Simulation summary

r2SCAN meta-GGA predicts that TaRh2Ga [P4/mmm] has a ρλ figure of merit for basal-plane transport of 8.825 10⁻¹⁶ Ω m² and a ρλ product along [001] of 10.87 10⁻¹⁶ Ω m². GGA-PBEsol predicts that Ba5Mg [P4/mmm] has a ρλ figure of merit for basal-plane transport of 20.49 10⁻¹⁶ Ω m², a ρλ product along [001] of 41.27 10⁻¹⁶ Ω m², a ν_H of 0.225, a polycrystalline longitudinal sound velocity of 2.188 km/s, a transverse sound velocity v_t of the polycrystalline aggregate of 1.303 km/s and an elastic-constant Debye temperature T_D of 115.0 K. GGA-PBEsol gives Ta3W2Mo [P4/mmm] a ρλ figure of merit for basal-plane transport of 6.457 10⁻¹⁶ Ω m², a ρλ product along [001] of 7.601 10⁻¹⁶ Ω m², a ν_H of 0.358, a polycrystalline longitudinal sound velocity of 4.642 km/s, a transverse sound velocity v_t of the polycrystalline aggregate of 2.184 km/s and an elastic-constant Debye temperature T_D of 287.8 K. GGA-PBEsol gives LuCo2BGe [I4mm] a ρλ figure of merit for basal-plane transport of 16.36 10⁻¹⁶ Ω m², a ρλ product along [001] of 6.906 10⁻¹⁶ Ω m², a ν_H of 0.233, a polycrystalline longitudinal sound velocity of 5.566 km/s, a transverse sound velocity v_t of the polycrystalline aggregate of 3.285 km/s and an elastic-constant Debye temperature T_D of 466.5 K. GGA-PBEsol predicts that MoPt [P4/nmm] has a ρλ figure of merit for basal-plane transport of 6.606 10⁻¹⁶ Ω m² and a ρλ product along [001] of 15.74 10⁻¹⁶ Ω m². r2SCAN+D3(BJ)-ATM gives Sc2InN [R-3m] a ρλ figure of merit for basal-plane transport of 10.49 10⁻¹⁶ Ω m² and a ρλ product along [001] of 27.01 10⁻¹⁶ Ω m². r2SCAN meta-GGA predicts that V2SbS [R3m] has a ρλ figure of merit for basal-plane transport of 8.187 10⁻¹⁶ Ω m² and a ρλ product along [001] of 19.00 10⁻¹⁶ Ω m². GGA-PBEsol gives BaAuSi2Ge [I4mm] a ρλ figure of merit for basal-plane transport of 13.94 10⁻¹⁶ Ω m², a ρλ product along [001] of 69.22 10⁻¹⁶ Ω m², a ν_H of 0.262, a polycrystalline longitudinal sound velocity of 4.327 km/s, a transverse sound velocity v_t of the polycrystalline aggregate of 2.457 km/s and an elastic-constant Debye temperature T_D of 295.8 K. GGA-PBEsol gives CaRhGe3 [I4mm] a ρλ figure of merit for basal-plane transport of 20.29 10⁻¹⁶ Ω m², a ρλ product along [001] of 13.71 10⁻¹⁶ Ω m², a ν_H of 0.346, a polycrystalline longitudinal sound velocity of 4.655 km/s, a transverse sound velocity v_t of the polycrystalline aggregate of 2.259 km/s and an elastic-constant Debye temperature T_D of 283.1 K. GGA-PBEsol gives NiSi [I41/amd] a ρλ figure of merit for basal-plane transport of 7.382 10⁻¹⁶ Ω m² and a ρλ product along [001] of 9.976 10⁻¹⁶ Ω m². r2SCAN meta-GGA predicts that VSiC2 [R3m] (on the lattice of MoSiC2) has a ρλ figure of merit for basal-plane transport of 17.11 10⁻¹⁶ Ω m² and a ρλ product along [001] of 12.64 10⁻¹⁶ Ω m². r2SCAN meta-GGA gives Hf2RuRh [P4/mmm] a ρλ figure of merit for basal-plane transport of 10.68 10⁻¹⁶ Ω m² and a ρλ product along [001] of 10.02 10⁻¹⁶ Ω m².